First-principles data

crystal  symmetry  system  method  remark  result
rhombohedral ZnInGaO4  #160  Sb_{Zn} defect, ordered structure, +3 charge state  r2SCAN  -  minimum principal value of the onsite force-constant tensor Φ_ii of the antimony atom 33.5 eV/Å²; on-site IFC of Sb (intermediate axis) 41.3 eV/Å²; on-site force constant of Sb along the stiffest direction 41.3 eV/Å²
α-Al2O3  -  (O_{i}–O_{i}) defect complex, charge +2, spin 1, about C1 symmetry, nucleus: O with 1 O at 1.31 Å and 1 Al at 1.79 Å, part of the defect, 3.4 Å from the atom with the most spin  DD-PBE0 on HSE06 geometries  -  ¹⁷O isotropic hyperfine coupling constant -25.8 MHz; anisotropic ¹⁷O hyperfine coupling constant b (A∥ = a + 2b) -49.8 MHz; ¹⁷O nuclear quadrupole coupling e²Qq/h 14.6 MHz; Voronoi atomic spin population ρ 0.538 electrons
a-In-Zn-O (cation ratio In:Zn = 1:1)  -  O atom (bonded to 4 In; 3.98 Å from the defect) at interstitial H (charge +1; as a hydroxyl; nearest metals Zn at 2.3 Å, Zn at 2.5 Å, In at 2.6 Å, Zn at 2.9 Å and In at 2.9 Å)  r2SCAN  such values missed their lab check; a learned potential made the glass; the sign means little, as η is near 1  oxygen-17 quadrupolar coupling C_Q -2.58 MHz; EFG asymmetry parameter η 0.90
BaTiO3 perovskite  -  (001) epilayer on SrVO3 with no strain relaxation, P4mm structure, pseudocubic coordinates with a ≤ b  PBEsol on r²SCAN+rVV10 geometries  not checked against measurements  average Born effective charge of Ba along the a axis 2.76 e; mean Born charge of barium in the b direction 2.76 e; Born effective charge along c averaged over all Ba ions 2.98 e; average Born effective charge of Ti along the a axis 6.77 e; mean Born charge of titanium in the b direction 6.77 e; Born effective charge along c averaged over all Ti ions 4.24 e